* beta-palladium dichloride: r2SCAN+rVV10 total magnetic moment per atom 0.00 μB per atom
* ScCo4P2 (P42/mnm): PBEsol total magnetic moment per atom 0.00 μB per atom
* CrVMo2O6 (P1): r2SCAN+U total magnetic moment per atom 0.20 μB per atom
* LiSi (lithium monosilicide) (I41/amd): r2SCAN total magnetic moment per atom 0.00 μB per atom
* rocksalt lead monoselenide: r2SCAN+rVV10 total magnetic moment per atom 0.00 μB per atom
* CaY3Co2N6 (Cm): r2SCAN total magnetic moment per atom 0.00 μB per atom
* CuMn2Ge2O6(OH)4 (P21/c): r2SCAN total magnetic moment per atom 0.00 μB per atom
* ScNbO4 (scandium orthoniobate) (P-1): r2SCAN total magnetic moment per atom 0.00 μB per atom
* Si4ONH13 (P1): r2SCAN+D4 total magnetic moment per atom 0.00 μB per atom
* BeP2N4 (Fd-3m): r2SCAN total magnetic moment per atom 0.00 μB per atom
* BiMnO(PO4) (P21/c): r2SCAN+U total magnetic moment per atom 0.00 μB per atom
* K2LiScF6 (P4/mmm): r2SCAN0 total magnetic moment per atom 0.00 μB per atom
* LiAl(OH)4 (P21): r2SCAN+rVV10 total magnetic moment per atom 0.00 μB per atom
* W2Si2N5 (P3m1): PBE total magnetic moment per atom 0.00 μB per atom
* Ba3FeO5 (Ibam): r2SCAN total magnetic moment per atom 0.00 μB per atom
* double perovskite Y2CoRuO6: r2SCAN total magnetic moment per atom 0.00 μB per atom
* SrNi3Cu2Sb3 (Cmcm): r2SCAN total magnetic moment per atom 0.00 μB per atom
* ordered SrHf0.5Zr0.5O3 (Fm-3m): r2SCANh total magnetic moment per atom 0.00 μB per atom
* KAlTe2 (P21/c): r2SCAN+rVV10 total magnetic moment per atom 0.00 μB per atom
* HfTiV (Imma): r2SCAN total magnetic moment per atom 0.86 μB per atom
* CsAgCrTe2 (Cccm): r2SCAN total magnetic moment per atom 0.00 μB per atom
* Cs3PO4 (tricesium phosphate) (Cc): PBE total magnetic moment per atom 0.00 μB per atom
* CaBe(CO3)F2 (Pm): r2SCAN total magnetic moment per atom 0.00 μB per atom
* Rb2PtSe2 (Cmc21): r2SCAN+rVV10 total magnetic moment per atom 0.00 μB per atom